compound  symmetry  theory  result  observed
P  Amm2, #38  r²SCAN+rVV10 shifted to the HSE06 gap  refractive index at 589 nm (along a) 3.89; refractive index at 589 nm (along b) 3.50; refractive index at 589 nm (along c) 3.34  P (phase not stated): refractive index = 3.15 (at 589 nm, along c, uniaxial form); P (tetragonal red (red P-IV)): refractive index = 2.72 (single crystal, in the basal plane)
ZrFe6P4  P-6m2, #187  r2SCAN  volume 11.9 Å³ per atom  -